(2×1) Si(001) with H termination everywhere else, band of the scissor of SiH2 bonded to two Si (one mode per cell) at the reacting site after the step Si2H6(g) → Si2H5* + H* (at the two atoms of one dimer (bare Si and bare Si)), cell covering 2.4 square nanometres by PBEsol (remark: the product may have lower forms) => ν̃_harm 864 cm⁻¹
OH-terminated amorphous SiO2 (4.1 OH nm⁻²), band of the O-H stretch of hydrogen-bonded OH bonded to Si (the highest in wavenumber of 3 such; one mode per cell) at the reacting site before the step O-H* + O-Hf(C5H5)(NMe2)2* → (O)2Hf(C5H5)(NMe2)* + HNMe2 (earlier: HfCp(NMe2)3 binds at O-H and loses NMe2 as HNMe2), cell covering 1.5 square nanometres by PBEsol (remark: such values missed their lab check in r2SCAN+rVV10; one small patch, and a learned potential made the glass) => ν̃_harm 3292 cm⁻¹